hexagonal gallium nitride, ($\mathrm{In_{Ga}}$–$\mathrm{F_{i}}$) defect complex, charge 0, spin 1/2, about C1 symmetry, nucleus: Ga with 4 N at 1.90 to 1.93 Å, 1.9 Å from the atom with the most spin; r2SCAN on HSE06 geometries (remark: this charge is never the stable one; the sign means little, as η is near 1); nuclear quadrupole coupling constant (NQCC) of gallium-69: 14.5 MHz
beta-Ga2O3 (space group C2/m), Ca on Ga's site, charge 0, spin 1/2, on the Ga site with 6 O at a mean 2.00 Å, about C1 symmetry, nucleus: Ga with 6 O at 1.94 to 2.07 Å, 2.07 Å from the atom with the most spin; r2SCAN on HSE06 geometries; nuclear quadrupole coupling constant (NQCC) of gallium-69: 12.8 MHz; N↑ − N↓ in the atom's Voronoi cell: -0.006 electrons